Calculated properties

- tetragonal ordered CoGa₀.₂Al₀.₈ (space group P4/mmm): r²SCAN bulk modulus 176 GPa
- Mn2Ni9Ga (space group P4/mmm): r²SCAN lightness (L*) 83, a* (CIELAB colour) -1, colour coordinate b* 2, chroma (C*_ab) 3